NaBaCaAgBr6 in R3 by rev-vdW-DF2 → volume 33 A^3/atom